Within HSE06 on r²SCAN geometries, a Ga atom (bonded to 4 O; 3.53 Å from the defect) at interstitial H (charge -1; as H on metal; nearest metals Ga at 1.5 Å, Ga at 2.5 Å, Ga at 2.8 Å, Ga at 3.0 Å and Ga at 3.1 Å) in amorphous gallium zinc oxide with an atomic Ga:Zn ratio of 2:1 (remark: such values missed their lab check; a learned potential made the glass; usually not the lowest form at this charge) is found to have a gallium-71 quadrupolar coupling C_Q of -15.9 MHz.

A Ga atom (bonded to 4 O at 1.81 to 1.89 Å) in amorphous Ga-Zn oxide (Ga:Zn = 5:1) (defect-free, quenched sample 4) was studied in DFT (r2SCAN) (remark: such values missed their lab check; a learned potential made the glass), where its gallium-71 quadrupolar coupling C_Q equals -18.3 MHz and its EFG asymmetry parameter η equals 0.43.

A Ga atom (bonded to 4 O; 2.93 Å from the defect) at interstitial H (charge -1; as H on metal; nearest metals Zn at 1.7 Å, In at 1.8 Å, Ga at 2.8 Å, Ga at 2.9 Å and Ga at 3.4 Å) in a-In–Ga–Zn–O with cation ratio In:Ga:Zn = 1:4:1 was studied in HSE06 on r²SCAN geometries (remark: such values missed their lab check; a learned potential made the glass; usually not the lowest form at this charge; the sign means little, as η is near 1), where its gallium-71 quadrupolar coupling C_Q equals 18.1 MHz.

A Ga atom (bonded to 5 O at 1.89 to 2.01 Å) in amorphous indium gallium oxide with an atomic In:Ga ratio of 1:5 (defect-free, melt-quenched sample 3) was studied in DFT (r2SCAN) (remark: such values missed their lab check; a learned potential made the glass), where its gallium-71 quadrupolar coupling C_Q equals 17.4 MHz and its EFG asymmetry parameter η equals 0.56.

Within LAK on r²SCAN geometries, a Ga atom (neighbours O at 1.81, 1.82 and 1.83 Å; H at 1.68 Å; nearest metal Ga at 2.96 Å; 1.68 Å from the defect) at an O vacancy holding one H (charge +1; as H on metal; the missing O was bonded to 3 Ga; nearest metals Ga at 1.9 Å, Ga at 1.9 Å, Ga at 2.2 Å, Ga at 3.2 Å and Ga at 3.4 Å) in amorphous Ga2O3 (remark: such values missed their lab check; a learned potential made the glass) is found to have a gallium-71 quadrupolar coupling C_Q of 19.7 MHz and an EFG asymmetry parameter η of 0.54.

A Ga atom (bonded to 5 O; 3.73 Å from the defect) at interstitial H (charge +1; as a hydroxyl; nearest metals Ga at 2.4 Å, In at 2.6 Å, In at 2.7 Å, In at 2.9 Å and Ga at 3.1 Å) in amorphous indium gallium oxide with an atomic In:Ga ratio of 1:2 was studied in LAK on r²SCAN geometries (remark: such values missed their lab check; a learned potential made the glass; the sign means little, as η is near 1), where its gallium-71 quadrupolar coupling C_Q equals -15.9 MHz.